compound; symmetry; case; method; mean Zr 3d5/2 binding energy with a core hole [eV]; range of the Zr 3d5/2 binding energies over the sites [eV]
LiZrPt2; P6_3/mmc, No. 194; element: Zr; r²SCAN, with a core hole; 179.62; 0.00
Ir2ZrSi; P6_3/mmc, No. 194; element: Zr; r²SCAN, with a core hole; 178.94; 0.00